[r2SCAN+D3(BJ)-ATM] ZrVBr6 in No. 162, at 1.5 GPa: net magnetization = 0.00 μB per atom
[WC] YCo2SiAs in No. 42: net magnetization = 0.23 μB per atom
[r2SCANh] Mn3Mg2STe4 in R3m (remark: not the ground state): net magnetization = 1.50 μB per atom
[vdW-DF2] FeGa2O4 in No. 164: net magnetization = 0.60 μB per atom